Calculated properties

ωB97M-V//ωB97X-D3(BJ) gives the dissociation of SnCl<sub>2</sub>Br⁻ into SnCl<sub>2</sub> and Br⁻ in the gas phase (remark: not checked against measurements) a reaction energy for dissociation at 0 K of 2.10 eV.
HSE06 gives Li<sub>Si</sub> in sinoite (disilicon dinitride oxide) (remark: the host's gap may be too narrow) a charge-state transition level (3+/+) referenced to the VBM of 0.75 eV, a charge-state transition level (3+/+) under the CBM of 5.84 eV, a charge-state transition level (+/−) referenced to the VBM of 1.67 eV, a charge-state transition level (+/−) under the CBM of 4.93 eV, a charge-state transition level (−/2−) referenced to the VBM of 2.29 eV and a charge-state transition level (−/2−) under the CBM of 4.31 eV.
PBEsol on r2SCAN+rVV10 geometries gives a free-standing (001) slab of tetragonal (P42/nmc) Hf<sub>0.5</sub>Zr<sub>0.5</sub>O<sub>2</sub> with 2 cation layers (indexed on a 3.6 × 3.6 × 5.2 Å cell, Hf and Zr in alternate planes, in-plane lattice relaxed, with areas as cut, bare, held to its symmetry) (remark: not checked against measurements) a relative energy of the parent bulk polymorph, referenced to bulk monoclinic P21/c of 106.7 meV per cation.
r2SCAN predicts that substitutional Pd solute on the Ru site at the (0001) deformation fault (I2) in Ru (ruthenium metal) [P6<sub>3</sub>/mmc] has a Bader charge on Pd at the site closest to the fault plane of -0.28 e, a d<sub>NN</sub>(Pd), site closest to fault plane of 2.687 angstrom, a Bader charge on Pd in the bulk-like region far from the fault of -0.28 e, a shortest bond length of Pd in the bulk-like region away from the fault of 2.673 angstrom and a relaxation volume Ω<sub>rel</sub> in the bulk-like region distant from the fault of 1.2 Å^3.